monoclinic Ta2S5 (space group C2/m) by r²SCANh (remark: doubtful: the step to a band edge, which was taken from another method's bands, may not hold here) -> computed smallest direct gap 1.319 eV
monoclinic Cd3Zn3STe5 (space group Cm), -0.5% biaxial strain in the (001) plane by DFT-LDA -> computed smallest direct gap 0.666 eV
CaCl2, free-standing 2D crystal, +2.4% biaxial strain in its plane by revPBE+D3(BJ) -> computed smallest direct gap 6.100 eV
MgZrO3 (space group Pm-3m) by r2SCAN meta-GGA -> computed smallest direct gap 1.766 eV